KCs2As (P6_3/mmc, hexagonal)
functional: PBE
formation energy: -0.25 eV/atom

Al3Cu2Ni4Mn3 (Immm, orthorhombic)
functional: r2SCAN
formation energy: -0.41 eV/atom

NbBiSe2Br5 (F222, orthorhombic)
functional: r²SCAN+D4
formation energy: -0.84 eV/atom

CsLaCdTe3 (Cmcm)
functional: HSEsol
formation energy: -1.33 eV/atom

Ti2Ni5Pt (Cmcm)
functional: r2SCAN
formation energy: -0.56 eV/atom

TiUBa2O6 (I4/mmm, tetragonal)
functional: r²SCAN+U
formation energy: -3.48 eV/atom

SnCdCs2Te4 (I-42m, tetragonal)
functional: r²SCAN+rVV10
formation energy: -0.82 eV/atom

TaPtKTe3 (C2/m, monoclinic), NM calculation
functional: r2SCAN
formation energy: -0.64 eV/atom

MoNaK2F6 (Fm-3m, cubic)
functional: r²SCAN+U
formation energy: -3.01 eV/atom

thallium bismuth selenide (TlBiSe2) (R3m, rhombohedral)
functional: r²SCAN+rVV10
formation energy: -0.49 eV/atom

Sn(TeO3)2 (P21/c)
functional: PBE
formation energy: -1.20 eV/atom

Cu3Te2 (R-3m, rhombohedral)
functional: rev-vdW-DF2
formation energy: -0.02 eV/atom

HgSrF4 (I4_1/amd, tetragonal)
functional: r²SCAN+rVV10
formation energy: -2.96 eV/atom

Be2MnC2 (P-3m1, trigonal)
functional: r2SCAN
formation energy: -0.04 eV/atom

PdBaNaH3 (P6_3/mmc, hexagonal)
functional: r2SCAN
formation energy: -0.51 eV/atom

BaHgC2O6 (R-3, rhombohedral)
functional: r²SCAN+rVV10
formation energy: -1.74 eV/atom